DFT results

At the PET-OMAD-S+D3(BJ) (machine-learned potential) level, a (110) slab of hafnium dioxide (Pca2_1) (7.2 Å thick film) shows a surface energy of 2.1 J m⁻².